First-principles data

cubic ZrFe (Pm3̄m, no. 221), Va_Fe⁰, 32-atom cell / DFT (r2SCAN) (remark: doubtful) / cell spin magnetic moment: 9.43 μ_B
cubic TiRhAs (F4̄3m, no. 216) / DFT (PBEsol) / heat of formation: -0.91 eV/atom
BaRh2Si2 (P21/c), Co substituting for Rh (site 2 of 2), 12.5% Co / DFT (r2SCAN) / density of electronic states g(E) within roughly 0.4 eV on either side of the Fermi level: 0.322 states/eV per atom
hexagonal Hf₂Mn₃Ge (P6₃/mmc, no. 194) / hybrid DFT (HSE06) (remark: doubtful: it includes the strain energy of another functional's geometry) / heat of formation: 0.16 eV/atom
cubic RuCoAl (F4̄3m, no. 216), Va_Co⁰, 24-atom cell, from the pure elements / DFT (PBEsol) / defect formation enthalpy ΔHf: 1.72 eV
Ca2AlO4 (I4/mmm), Si substituting for Al, 1 in 5 / hybrid DFT (HSE06) / density of electronic states g(E) within roughly 0.4 eV on either side of the Fermi level: 0.522 states/eV per atom
monoclinic MgPd₇Sb₂As₂ (C2/m, no. 12), (100) surface, 8.1 Å film / DFT (PBEsol) / density of electronic states g(E) within roughly 0.2 eV on either side of the Fermi level: 0.398 states/eV per atom
tetragonal Ta₈Pb (I4/mmm, no. 139) / AM05 / computed bandgap energy: 0.00 eV
tetragonal Ba₂Al₇Ge (P4̄m2, no. 115), Va_Ge⁰, 40-atom cell, from the pure elements / r²SCAN+SOC / defect formation enthalpy ΔHf: 1.14 eV
monoclinic Ni₇Zn₃ (C2/m, no. 12) / SevenNet-0 (machine-learned potential) / softest optical mode frequency at q = 0 (negative if unstable): 95.01 cm⁻¹
cubic Y₆Al₂O (Fm3̄m, no. 225), (111) surface, 5.5 Å film / DFT (r2SCAN) / specific surface energy: 1.11 J m-2
rhombohedral TiV₂C₂ (R3̄m, no. 166), (112̄0) surface, 8.8 Å film / HSE03 / computed bandgap energy: 0.00 eV